Computed values

| Compound | System | Functional | Remark | O 1s binding energy (referenced to the vacuum level of the adsorbate-free surface, calibrated to one measured line) [eV] | ΔEB(O 1s) relative to the substrate line [eV] |
|---|---|---|---|---|---|
| a-HfO2 (6.7 F/nm²) | surface O atom (bonded to 2 Hf, and to O of the adsorbate; 2.3 Å below the adsorbate-free surface's top heavy atom) beside adsorbed atomic O, surface concentration Γ = 0.84 nm⁻² | PBEsol ΔSCF on r²SCAN+rVV10 geometries | its lab check passed, but had no case like this; one small patch, and a learned potential made the glass; the surface is metastable, as it has a lower form; a bond of the surface opens; less sure, as electrons probably drifted into a level that the hole pulls down | 538.17 | 2.39 |